Calculated properties

Formula; Symmetry; Method; Result
Gd2(CN2)NCl; #65; DFT (r2SCAN); largest sphere-integrated spin magnetic moment 6.84 μB
ZnCo2Cl6; #15; r2SCAN+U+rVV10; "largest sphere-integrated spin magnetic moment 2.59 μB; energy difference E_non-AM − E_AM between the most stable non-altermagnetic and altermagnetic orders -0.2 meV per magnetic atom"
NbCoRhIr; #47; DFT (r2SCAN); largest sphere-integrated spin magnetic moment 1.62 μB
Ba2ZnRhO6; Fm-3m; DFT (r2SCAN); largest sphere-integrated spin magnetic moment 1.21 μB
Na5UTe5; #12; r2SCAN+rVV10; largest sphere-integrated spin magnetic moment 1.72 μB
VPd4Pt3; Immm; DFT (r2SCAN); largest sphere-integrated spin magnetic moment 1.34 μB
kröhnkite-type Na2Fe(SO4)2·2H2O; -; r2SCAN+U; "largest sphere-integrated spin magnetic moment 3.50 μB; energy difference E_non-AM − E_AM between the most stable non-altermagnetic and altermagnetic orders -2.1 meV per magnetic atom"
Ti3MnRu2; #123; DFT (r2SCAN); largest sphere-integrated spin magnetic moment 2.71 μB
ZnMnTe2; #160; r2SCAN+rVV10; largest sphere-integrated spin magnetic moment 4.31 μB
Mn2ZnGa; #123; DFT (r2SCAN); largest sphere-integrated spin magnetic moment 3.65 μB
MgNi5Sb; #123; DFT (r2SCAN); largest sphere-integrated spin magnetic moment 0.35 μB
ScTi4Se8; #5; DFT (r2SCAN); largest sphere-integrated spin magnetic moment 0.78 μB
Li4MoBr6F; F-43m; r2SCAN+U+rVV10; largest sphere-integrated spin magnetic moment 2.31 μB
Rb3Bi2UTe6; #12; r2SCAN+rVV10; largest sphere-integrated spin magnetic moment 2.82 μB
MnRh14Ir; #123; DFT (r2SCAN); largest sphere-integrated spin magnetic moment 3.79 μB
Co2CuAl3; #123; DFT (r2SCAN); largest sphere-integrated spin magnetic moment 0.71 μB
Na3ScTi2Se6; C2/m; DFT (r2SCAN); largest sphere-integrated spin magnetic moment 0.83 μB
SrCuNi2F8; Cmmm; r2SCAN+U; largest sphere-integrated spin magnetic moment 1.75 μB
CaNiSc4O8; #160; r2SCAN+U; largest sphere-integrated spin magnetic moment 1.69 μB
CoRu2Ga3; #123; DFT (r2SCAN); largest sphere-integrated spin magnetic moment 0.89 μB
Co3O2F4; #4; r2SCAN+U; largest sphere-integrated spin magnetic moment 2.84 μB
monoclinic Ba2CoSi2O7; -; r2SCAN+U; largest sphere-integrated spin magnetic moment 2.52 μB
Ba5Mo2O10; #9; r2SCAN+U; "largest sphere-integrated spin magnetic moment 0.46 μB; energy difference E_non-AM − E_AM between the most stable non-altermagnetic and altermagnetic orders -1.5 meV per magnetic atom"
Mn4Zn2CN; #164; DFT (r2SCAN); largest sphere-integrated spin magnetic moment 3.05 μB